HfAlC$_2$ (P4/mmm, No. 123), (110) slab, 13.5 Å thick
functional: DFT-r2SCAN
average DOS within approximately ±0.2 eV of the Fermi level: 0.572 states/eV per atom

SrPdP (P6$_3$/mmc, No. 194), (11$\bar{2}$0) slab, 10.2 Å thick
functional: DFT-PBEsol
average DOS within approximately ±0.2 eV of the Fermi level: 0.701 states/eV per atom

Sc2GaSn3, (001) film, about 8 Å thick (on the ordered crystal's own axes)
functional: HISS+SOC
remark: doubtful
average DOS within approximately ±0.2 eV of the Fermi level: 0.620 states/eV per atom

Pd$_4$Cu$_3$In$_2$ (C2/m, No. 12), (010) slab, 4.0 Å thick
functional: DFT-HSE06
average DOS within approximately ±0.2 eV of the Fermi level: 0.392 states/eV per atom

ordered Ba$_{0.5}$Sr$_{0.5}$Au$_2$, thin film exposing the (100) face, ~7 Å slab cut parallel to {11-20} of the hexagonal parent structure, with Ni occupying the outermost Au sites
functional: DFT-PBEsol
average DOS within approximately ±0.2 eV of the Fermi level: 1.274 states/eV per atom
spin polarisation in the vicinity of the Fermi level: -53.95 %
maximum site-projected spin moment: 0.422 μ_B

Ru$_3$Ir$_2$NiAl$_2$ (P4/mmm, No. 123), (110) slab, 7.7 Å thick
functional: DFT-PBEsol
average DOS within approximately ±0.2 eV of the Fermi level: 1.035 states/eV per atom

TaCu (P4/nmm, No. 129), (001) slab, 15.1 Å thick
functional: DFT-HSE06
average DOS within approximately ±0.2 eV of the Fermi level: 0.895 states/eV per atom

RuIr (P$\bar{6}$m2, No. 187)
functional: DFT-PBEsol
average DOS within approximately ±0.2 eV of the Fermi level: 0.877 states/eV per atom

ScZrS (P4/nmm, No. 129), (100) slab, 9.0 Å thick
functional: DFT-HSE06
average DOS within approximately ±0.2 eV of the Fermi level: 0.650 states/eV per atom

V$_2$Pd$_3$ (Cmcm, No. 63), (001) slab, 4.3 Å thick
functional: MS-B86bl
average DOS within approximately ±0.2 eV of the Fermi level: 1.110 states/eV per atom

MgY2Ag (P4/mmm), (110) surface, 13.0 Å film
functional: DFT-PBEsol
average DOS within approximately ±0.2 eV of the Fermi level: 1.137 states/eV per atom

Zr$_3$IrNi$_2$Zn$_3$ (P$\bar{6}$2m, No. 189), (10$\bar{1}$0) slab, 6.1 Å thick
functional: DFT-r2SCAN
average DOS within approximately ±0.2 eV of the Fermi level: 0.956 states/eV per atom

TaNbMoMn (P4mm, No. 99), (110) slab, 6.6 Å thick
functional: DFT-HSE06
remark: doubtful: the cells may be in different spin or electronic states, so their differences needn't come from the stated change
average DOS within approximately ±0.2 eV of the Fermi level: 0.631 states/eV per atom

Ta$_2$Nb$_5$, thin film exposing the (0001) face, slab thickness ca. 13 Å, Miller indices {111} in the underlying cubic lattice, Mo substitution at the outermost Ta positions
functional: HISS
average DOS within approximately ±0.2 eV of the Fermi level: 0.978 states/eV per atom

YAuCuIn (F$\bar{4}$3m, No. 216)
functional: DFT-HSE06
average DOS within approximately ±0.2 eV of the Fermi level: 0.288 states/eV per atom
mean Fermi velocity ⟨v$_F$⟩: 8.314 10⁵ m/s

RuNi5 (Pmmn), (001) surface, 10.0 Å film
functional: DFT-HSE06
average DOS within approximately ±0.2 eV of the Fermi level: 0.243 states/eV per atom
spin polarisation in the vicinity of the Fermi level: -15.00 %
maximum site-projected spin moment: 2.247 μ_B